Calculated properties

The reaction Mo(CO)6 → Mo(CO)5* + CO at a full inhibitor layer of hexafluoroacetylacetone (enol) (bound by Hhfac + NH2* → C5HO2F6* + NH3; 1.7 per nm²) on amorphous Si3N4 with 4.3 NH2 and 4.3 NH per nm² (1.16 nm² cell, gas at 10 Pa) was studied in transition-state theory on optB88-vdW//r2SCAN+rVV10 (remark: not checked against measurements; its edge-sharing tetrahedra may be unusually reactive; one patch of a glass that a learned potential made; the slab has a lower form; with estimated vibrations), where its log10 of the forward rate constant from the adsorbed state (s⁻¹) at 250 °C equals -7.3. Within r2SCAN+rVV10, an N atom (in C6H18N3Si; bonded to 2 C and Si; accepting an H bond from O; one of 3 alike) of reacted SiH(NMe2)3 (split into C6H18N3Si (on O) and H (on Ga)) on amorphous InGaZnO4 with 6.9 OH per nm² (coverage 0.86 per nm²) (remark: one small patch, and a learned potential made the glass; the surface is metastable, as it has a lower form; other products may be lower) is found to have a bonded N–C distance of 1.46 Å, a bonded N–Si distance of 1.73 Å, an accepted H-bond length (H···acceptor, O donor) of 2.22 Å and a z coordinate relative to the highest non-hydrogen atom of the slab without adsorbate of 0.9 Å. HfO2, tetragonal, S.G. P42/nmc (pinned to the (011) surface mesh of the polar phase at -1% biaxial strain, own lowest-energy film orientation) was studied in r2SCAN+rVV10 (remark: the tetragonal cell is distorted, and is tetragonal only on average), where its cell volume normalized per cation site equals 33.56 Å^3 and its σ∥ (mean in-plane stress, tensile positive) equals 3.5 GPa. Within r2SCAN+rVV10, bis(tert-butylimido)bis(dimethylamido)molybdenum adsorbed on a full inhibitor layer of aniline (bound by aniline → C6H6N* + ½ H2; 4.5 per nm²) on bare TiN(100) (1.78 nm² cell) (remark: not checked against measurements; its electronic state is in doubt) is found to have a non-dissociative adsorption energy (negative if bound) of -0.71 eV. Within scalar-relativistic Hartree-Fock, a two-atom system of uncharged O and Mg in free space (ΔE = E_pair − ΣE_atom, lowest electronic state identified) (remark: not checked against measurements) is found to have an interatomic potential at 0.7 Å of 90.49 eV, an interatomic potential at 0.8 Å of 59.48 eV, an interatomic potential at 0.9 Å of 40.96 eV, an interatomic potential at 1 Å of 26.77 eV, an interatomic potential at 1.1 Å of 15.84 eV and an interatomic potential at 1.2 Å of 8.807 eV. Within DFT-PBEsol, an isolated Cu adatom on Mo(110) with 25% Zn in the top layer (remark: not checked against measurements; the added element's arrangement is assumed) is found to have an Ea for hopping along the fast-diffusion direction of 0.427 eV and an energy barrier for the exchange mechanism with a surface atom of 0.799 eV. Within HSE06 on r2SCAN geometries, an O atom (bonded to 1 Ga and 2 Zn; to 1 Ga and 3 Zn without the defect; 2.71 Å from the defect) at an O vacancy (charge +2; the missing O was bonded to 1 Ga and 2 Zn; nearest metals Zn at 1.9 Å, Zn at 2.1 Å, Ga at 2.6 Å, Ga at 3.1 Å and Zn at 3.2 Å) in amorphous In-Ga-Zn oxide (In:Ga:Zn = 1:1:2) (remark: such values missed their lab check; a learned potential made the glass) is found to have a ¹⁷O quadrupole coupling C_Q (eQV_zz/h) of -3.07 MHz. Within rev-vdW-DF2, AlCl2I adsorbed on Al-terminated γ-TiAl(110) (remark: this method missed its lab check on binding energies; some starts fell apart, so it may be short-lived) is found to have a harmonic free energy of adsorption at 10 Pa and 200 °C of -0.77 eV, a harmonic free energy of adsorption at 10 Pa and 300 °C of -0.50 eV and a harmonic free energy of adsorption at 10 Pa and 400 °C of -0.24 eV. Within HSE06 (partly with r2SCAN force constants) + T-matrix and Boltzmann transport, Rh on C's site in C (Fd-3m) (charge +1, no free-carrier scattering, 1e20 defects/cm³) (remark: the same calculation in r2SCAN missed its lab check on dopants that give free carriers; from a small supercell, whose images affect the defect strongly) is found to have a mean phonon-defect scattering rate τ⁻¹ at a frequency of 4 THz of 7.4 ns⁻¹, a mean phonon-defect scattering rate τ⁻¹ at a frequency of 6 THz of 1100 ns⁻¹, a mean phonon-defect scattering rate τ⁻¹ at a frequency of 8 THz of 87 ns⁻¹, a mean phonon-defect scattering rate τ⁻¹ at a frequency of 12 THz of 43 ns⁻¹, a mean phonon-defect scattering rate τ⁻¹ at a frequency of 16 THz of 83 ns⁻¹ and a mean phonon-defect scattering rate τ⁻¹ at a frequency of 24 THz of 110 ns⁻¹. Within r2SCAN with HSE06 band edges, Cr on Sc's site in ScAl7N8 (Cm) (an ordered alloy, with the pure elements as reservoirs) (remark: not checked against measurements) is found to have a formation energy with the Fermi level at midgap of 2.54 eV and a favoured charge state with the Fermi energy at the middle of the band gap of 1 e. amorphous indium zinc oxide (In:Zn = 1:3 in atomic ratio) with interstitial oxygen (at a site where it rests at charge 0 as a peroxide ion, with O bonded to Zn at 2.08 Å, In at 2.27 Å, and O bonded to Zn at 2.02 Å, Zn at 2.02 Å, Zn at 2.05 Å, Fermi level at the conduction band minimum, against ½O2) was studied in HSE06 (relaxed in HSE06) (remark: a learned potential made the glass; not checked against measurements, and a related check on crystals missed; one site in one model), where its E_f (q = 0) equals 1.00 eV. Within PBEsol + SOC + Landauer transport, the bcc W(110) / one sheet of h-BN / bcc W(110) junction (ordered from the bottom up, 7:9:7 surface-cell coincidence, maximum strain 1.6%, close-packed rows of each crystal rotated from the preceding one's by 6° then 6°, zigzag rows for the 2D layer) (remark: the same calculation in r2SCAN missed its lab check on sharp joins of pure metals; an idealized interface; a layer is distorted or partly rebuilt) is found to have an area-normalized resistance of 6.80 fΩ m², an average reflection probability R of 84.1 % and a Landauer conductance per unit cross-sectional area of 0.1236 ×10¹⁵ S/m².